When a film, in (100) orientation, of barium hydride chloride (approx. thickness 9 Å, Ca instead of the outermost Ba) is calculated with PBE0@PBE, the calculated minimum direct energy gap is 6.030 eV. We ran DFT (PBEsol) on the neutral point defect V<sub>Pt</sub> in cubic Mo<sub>6</sub>PtAl (Pm-3, #200) (32 atoms per supercell, pure elements as reference) and found that its formation enthalpy is 4.43 eV. When a film, in (110) orientation, of PbSnTe<sub>2</sub> (slab thickness ca. 10 Å, Miller indices {100} referred to the underlying cubic lattice) is calculated with DFT-LDA, the calculated bandgap energy is 0.22 eV. When the (100) surface of FeB-type HfSi (Pnma) (17.2 Å film) is calculated with DFT (PBE), the work function φ is 2.78 eV. When the neutral point defect Hf<sub>Ti</sub> (site 3 of 4) in monoclinic Hf<sub>3</sub>TaTi<sub>4</sub>Si<sub>8</sub> (Pm, #6) (32 atoms per supercell, pure elements as reference) is calculated with LAK (remark: doubtful: it includes the strain energy of another functional's geometry), the formation enthalpy is 0.08 eV. When the (100) tetragonal WRuN surface (P4/nmm, #129) (4.2 Å thick film) is calculated with DFT (r2SCAN), the average DOS within approximately ±0.2 eV of the Fermi level is 0.627 states/eV per atom. When O3-sodium cobalt oxide (R-3m, #166) is calculated with DFT (PBEsol), the volume is 9.3 Å3/atom. We ran PET-MAD-S 1.6 (machine-learned potential) on a neutral N vacancy (next to 6 Zr) in HfZr2N3 (P-3m1) (24-atom cell, from the pure elements) and found that its formation enthalpy is 2.99 eV. We ran rev-vdW-DF2 on an atomically thin sheet of monoclinic aluminum monoselenide (C2/m, #12) (2 monolayers) and found that its average electron effective mass is 0.38 mₑ. We ran PET-MAD-S 1.6 (machine-learned potential) on rhombohedral MgZn<sub>4</sub>S<sub>4</sub>Se (R3m, #160) and found that its lowest zone-center optical phonon frequency (negative if imaginary) is 41.62 cm^-1. As measured, ZnO (P63mc) has an electron affinity of 4.2 eV (approximate value). When the (001) rocksalt zinc(II) oxide surface (Fm-3m, #225) (8.5 Å thick film) is calculated with HSE06@PBE, the electron affinity χ is 4.01 eV. We ran MACE-MPA-0 (machine-learned potential) on tetragonal CaMgF<sub>4</sub> (P4/mmm, #123) and found that its volume is 12.2 Å3/atom. When the (11-20) rhombohedral Zn<sub>5</sub>SSe<sub>2</sub>Te<sub>2</sub> surface (R3m, #160) (6.2 Å thick film) is calculated with DFT (PBE), the surface energy per unit area is 0.26 J m⁻². We ran DFT (PBE) on the (010) surface of Ga2AlN3 (Imm2) (4.8 Å film) and found that its mean NN distance is 1.871 angstrom, its separation of the film's two opposite outermost atomic planes is 3.166 angstrom and its closest atom–atom distance is 1.856 angstrom. We ran LAK on monoclinic Hf<sub>2</sub>ZrC<sub>3</sub> (C2/m, #12) (remark: doubtful: it includes the strain energy of another functional's geometry) and found that its formation energy per atom is -1.04 eV atom⁻¹. We ran DFT (PBE) on the (010) monoclinic ScIn<sub>2</sub>AlN<sub>4</sub> surface (Cm, #8) (3.4 Å thick film) (remark: doubtful: it includes the strain energy of another functional's geometry) and found that its surface energy per unit area is 1.21 J m⁻².